First-principles data

Calculations on N on O's site next to interstitial H in alpha-Al2O3 in R-3c (charge +1, spin 1/2, about C1 symmetry, nucleus: Al with 5 O at 1.82 to 2.01 Å and 1 N at 2.18 Å, 2.18 Å from the atom with the most spin) with r2SCAN on HSE06 geometries (remark: the isotropic part lacks core polarization) yield an isotropic ²⁷Al HFCC of -14.9 MHz and a ²⁷Al anisotropic hyperfine constant b (A∥ = a + 2b) of 1.74 MHz.
With HSE06 hybrid DFT, we obtain for aluminum on the nitrogen site in aluminum nitride (charge +3, spin 1/2, about C1 symmetry, nucleus: Al with 4 N at 1.87 to 1.91 Å, 4.68 Å from the atom with the most spin) (remark: this charge is never the stable one; the isotropic part lacks core polarization) an isotropic ²⁷Al HFCC of 24.1 MHz and a ²⁷Al anisotropic hyperfine constant b (A∥ = a + 2b) of 2.02 MHz.